Computed values

Within HSE06+D3, Bi$_{3}$SbS$_{2}$Se$_{2}$Te$_{2}$ (space group Pm) is found to have a mixing enthalpy with respect to Pm Sb$_{2}$SSeTe and Pm Bi$_{2}$SSeTe of -0.193 meV atom⁻¹.